First-principles data

CCSD(T)//PBE0-D3(BJ) predicts that the gas-phase reaction Hf(iPr)4 → Hf(iPr)3 + iPr (remark: not checked against measurements) has a bond dissociation enthalpy (BDE) at 298 K of 311.5 kJ mol⁻¹.
ωB97X-D3(BJ) gives the reaction NbCl₅(g) + SiH₃N(CH₃)₂(g) → Nb(N(CH₃)₂)Cl₄(g) + SiH₃Cl(g) (ligand exchange) a Nb-N distance (new bond, first product) of 1.88 angstrom, a MBO of the newly formed Nb–N bond in product 1 of 1.28, a net atomic charge of Nb in the first product by Hirshfeld partitioning of 0.76 e, a length of the newly formed Si–Cl bond in the second product of 2.05 angstrom, a Mayer bond order of the new Si-Cl bond in the second product of 1.13 and a Hirshfeld atomic charge of Si in the second reaction product of 0.34 e.